Simulation summary

| compound | symmetry | functional | result |
|---|---|---|---|
| Ba3Cu3Zn8 | Immm | DFT-r2SCAN | electronic density of states at the Fermi level N(EF) 0.51 per eV per atom |
| TaMn3Ni12 | P4/mmm | DFT-r2SCAN | ρλ along the worst axis 22.7 ×10⁻¹⁶ Ω m²; current spin polarization 18 % |
| La4Mg3Co | P4/mmm | DFT-r2SCAN | electronic density of states at the Fermi level N(EF) 0.76 per eV per atom |
| Ba8IrAg2Au | P2/m | DFT-r2SCAN | modulus of rigidity 7.0 GPa; elastic modulus 18.4 GPa; Poisson ratio (ν) 0.31; mass density 4.87 g cm⁻³; bulk modulus of elasticity 15.8 GPa; universal anisotropy index A^U 0.80 |